r²SCAN ΔSCF on r²SCAN+rVV10 geometries predicts that an O atom (in C2H4O; bonded to C, and to Si of the surface) of reacted MeCHO (inserted into a surface Si-O bond) on dried a-SiO2 slab with a free OH coverage of 1.4 nm⁻² and strained Si exposed at the surface (areal coverage of 0.69 per square nanometer) (remark: its lab check passed, but had no case like this; one small patch, and a learned potential made the glass; the surface is metastable, as it has a lower form; other products may be lower) has an O 1s core-level binding energy (CLBE, from the surface's pre-adsorption vacuum level, aligned to one measured peak) of 537.97 eV, an O 1s core-level shift with respect to the substrate line of -0.20 eV, an initial-state O 1s chemical shift referenced to the substrate signal of -0.02 eV and a screening component of the substrate-referenced oxygen 1s binding-energy shift of -0.18 eV.

PBEsol ΔSCF on r²SCAN+rVV10 geometries predicts that an O atom (bonded to H and C, and to Hf of the surface; donating an H bond to O) of intact adsorbed MeOH on hydroxylated m-HfO2(-111) with terminal and bridging OH coverages of 2.3 and 2.3 nm⁻² (areal coverage of 0.76 per square nanometer) (remark: its lab check passed, but had no case like this) has an O 1s core-level binding energy (CLBE, from the surface's pre-adsorption vacuum level, aligned to one measured peak) of 538.00 eV and an O 1s core-level shift with respect to the substrate line of 2.65 eV.